Simulation summary

Compound & Space group & Theory & Result \\
\hline
tetragonal LaCu$_6$Si$_2$ & P4/mmm & DFT-r2SCAN & bulk modulus B$_0$ 124 GPa \\
cubic ordered Mg$_{0.5}$Zn$_{0.5}$Ag & Fm$\bar{3}$m & DFT-r2SCAN & ε$_2$^inter(3 eV) 14; ε$_2$^inter(5 eV) 2.7 \\